Simulation summary

According to PBEsol on HSE06 geometries, vanadium at an interstitial site in Ge (germanium) (at the measured lattice, charge +2, spin 3/2, about Td symmetry, nucleus: Ge with 4 Ge at 2.44 to 2.52 Å and 1 V at 2.58 Å, 2.58 Å from the atom with the most spin, mean of 4 alike) has a local spin population from Voronoi analysis of 0.032 electrons.
According to DD-PBE0 on HSE06 geometries, a tin–arsenic defect pair (Sn_Ga–As_Ga) in GaAs (gallium arsenide) (charge 0, spin 1/2, about Cs symmetry, nucleus: Sn with 4 As at 2.57 to 2.61 Å, part of the defect, 4.87 Å from the atom with the most spin) has a local spin population from Voronoi analysis of 0.006 electrons.